DFT results

r²SCAN gives Ga3N2P [Imm2, No. 44] an atomic volume of 13.9 Å³ per atom.
GGA-PBEsol gives KAg3ZrSe3S [R3m, No. 160] an atomic volume of 27.7 Å³ per atom.
SevenNet-0 (machine-learned potential) predicts that LaZn2As2 [P-3m1, No. 164] has an atomic volume of 22.3 Å³ per atom.
r²SCAN gives CsMo3S3 [P6_3/m, No. 176] an atomic volume of 24.3 Å³ per atom.